DFT results

PBE predicts that a nanosheet of monoclinic Mo2 S4 Se2 V1 (space group No. 8) (1 layer) has an average DOS within approximately ±0.2 eV of the Fermi level of 0.488 states/eV per atom.
LDA predicts that tetragonal Co1 Ge1 Pd1 Si1 (space group No. 99) (remark: doubtful) has an average DOS within approximately ±0.2 eV of the Fermi level of 0.521 states/eV per atom.